Computed values

Formula, Symmetry, System, Functional, Remark, Result
Mg2BrI3, Pm, uniaxially strained by +1.5% along [010], r²SCAN+D3(BJ), -, lowest optical phonon frequency at Γ (imaginary shown as negative) 65.46 cm^-1
MgAu2SnTe4, I-4, -, hybrid DFT (HSE06), doubtful: it includes the strain energy of another functional's geometry, ΔHf -0.4 eV per atom
Ba2CaSrTaNbO9, P3m1, -, HSE06+BSE, -, binding energy of the lowest zero-momentum exciton 0.802 eV; lowest optically allowed excitonic transition energy 4.155 eV; BSE refractive index at 589 nm 2.160
LiIn2AsTe2, I-4m2, -, PBEsol+D3, -, volume per atom 30 Å^3/atom
SnGeP2, I-42d, -, MS0, -, density of states N(E) averaged over approximately EF ± 0.2 eV 0.179 states/eV per atom
Cu2CdSiSe2Te2, C2, -, DFT (r2SCAN), without LO-TO splitting, highest phonon wavenumber at q = 0 (without LO–TO splitting) 382 cm^-1
K2Zn2STe2, C2/m, -, DFT (PBEsol), -, electron effective mass 0.30 m_e
Nb2MoRu, Fm-3m, -, PET-OMAD-S (machine-learned potential), -, volume per atom 16 Å^3/atom
Ti2Sn3S10, P-3m1, -, rVV10, -, lowest optical phonon frequency at Γ (imaginary shown as negative) -75.45 cm^-1
BaSrH3Br, C2/m, -, WC, -, harmonic mean of the directional hole effective masses 0.301 m_e; alloy formation enthalpy from the P-3m1 parent compounds Ba2H3Br and Sr2H3Br 5.835 meV atom⁻¹
Hf2CrMn3, R-3m, -, r²SCAN+rVV10, doubtful, density of states N(E) averaged over approximately EF ± 0.2 eV 0.616 states/eV per atom; spin polarization around the Fermi energy 2.16 %; maximum local spin moment 2.742 μ_B
dititanium carbide, Cmcm, fixed Ti2O cell, DFT (r2SCAN), -, electron-phonon resistivity at 300 K 23 μΩ cm
LiK3S2, P-4m2, -, DFT (PBEsol), -, volume per atom 29 Å^3/atom
Mo3Al5, Cmmm, -, WC, doubtful: it includes the strain energy of another functional's geometry, ΔHf -0.1 eV per atom
CsPb2F5, I4/mmm, -, WC, -, volume per atom 19 Å^3/atom
K4CdP2, R-3m, fixed K4CdAs2 cell, HSE06@PBE, -, computed minimum direct band gap 1.433 eV